Simulation summary

HSE12s predicts that Na$_3$BaCa$_2$Sb$_2$Bi [#38] (remark: doubtful: it includes the strain energy of another functional's geometry) has an energy of mixing from Na3Ba3Sb2Bi and Na3Ca3Sb2Bi in the P-62m structure of 4.434 meV/atom.